crystal	symmetry	functional	bulk modulus B0 [GPa]
calcium aluminum carbide CaAl2C2	P-3m1, #164	optPBE-vdW	124
cesium yttrium lutetium sulfide Cs2YLuS4	P-3m1, #164	PET-MAD-S 1.6+D3(BJ) (machine-learned potential)	48
BaPdPO6	P312	DFT (PBEsol)	115
As4Se5	P21/m, #11	MACE-MPA-0+D3(BJ) (machine-learned potential)	17